r²SCAN predicts that MnNi₄Zn₃ [R3̄m] has an unscreened free-carrier plasma energy ħω_p of 5.96 eV, a minimum principal-axis bare plasma energy ħω_p,min of 5.71 eV, a lowest-energy plasmon of 14.38 eV, a Q_LSP (−ε′/ε″) at 633 nm of 0.28, a solar absorptance of an opaque sample of 38 % and a visible light transmittance of a 10 nm film of 30 %.
r²SCAN gives PdCu6Au [P-6m2] an unscreened free-carrier plasma energy ħω_p of 6.87 eV, a minimum principal-axis bare plasma energy ħω_p,min of 6.44 eV, a Q_LSP (−ε′/ε″) at 633 nm of 0.81, a solar absorptance of an opaque sample of 27 %, a visible light transmittance of a 10 nm film of 31 % and a hyperbolic bandwidth of 0.00 eV.